First-principles data

| crystal | symmetry | system | experiment | functional | remark | bulk modulus B [GPa] |
|---|---|---|---|---|---|---|
| Ti₂Nb₂VN₅ | I4mm, tetragonal | - | - | PET-OMat-S (machine-learned potential) | - | 272 |
| SnPbGe₂ | P4̄m2, tetragonal | - | - | RPBE | - | 36 |
| PbTi₂ZrS₆ | P4/mmm, tetragonal | - | - | SevenNet-0 (machine-learned potential) | doubtful: it relaxed to a cell whose proportions differ from the given one's by over 8% | 85 |
| K2TaAsO6 | Fm-3m | - | - | PET-OMAD-S (machine-learned potential) | - | 185 |
| thortveitite-type Cd₂As₂O₇ | C2/m, monoclinic | - | - | PET-MAD-S 1.6 (machine-learned potential) | - | 104 |
| Al₂PAs | Ima2, orthorhombic | - | - | PET-OMAD-S (machine-learned potential) | - | 76 |
| Ge7C | P3m1 | - | - | PET-MAD-S 1.6 (machine-learned potential) | - | 77 |
| SiGe | Pmc21 | - | - | LDA | - | 86 |
| KHgCl₃ | Pm3̄m, cubic | - | - | SevenNet-l3i5 (machine-learned potential) | - | 27 |
| 6H-SiC | - | started as P63mc | bulk modulus = 230.2 GPa (6H, pressure derivative fixed at 4, XRD) | SevenNet-l3i5+D3(BJ) (machine-learned potential) | - | 217 |
| TiFePt₃Ni₃ | P4̄m2, tetragonal | - | - | EAM (force field) | - | 193 |
| TiHfSi | P6₃/mmc, hexagonal | - | - | PET-MAD-S 1.6 (machine-learned potential) | - | 127 |
| SrAs2O6 | P-31m | - | - | MACE-MPA-0 (machine-learned potential) | - | 110 |
| FeMn2Ni | P2/m | - | - | PET-OMat-S (machine-learned potential) | - | 105 |
| InGaP₂ | P4̄m2, tetragonal | - | - | SevenNet-l3i5 (machine-learned potential) | - | 64 |
| RhCoPtAl₃ | P4mm, tetragonal | - | - | PET-OMat-S (machine-learned potential) | - | 178 |
| Ge₂SSe | Pmn2₁, orthorhombic | - | - | rev-vdW-DF2 | - | 29 |
| PbSi₂N₄ | Cc, monoclinic | - | - | PET-OMAD-S (machine-learned potential) | - | 190 |
| Ge₃C | P4̄m2, tetragonal | - | - | LDA | - | 111 |
| CdZn3S3Se | P3m1 | - | - | PBEsol | - | 70 |
| AgIn4 | I4/mmm | - | - | PBE | - | 39 |
| Sn3GeSi6 | R3m | - | - | PET-MAD-S 1.6 (machine-learned potential) | - | 67 |
| Zn₂HfSnO₆ | R3, rhombohedral | - | - | MACE-MPA-0+D3(BJ) (machine-learned potential) | - | 145 |
| AgLi₇O₄ | Cm, monoclinic | - | - | SevenNet-0 (machine-learned potential) | - | 65 |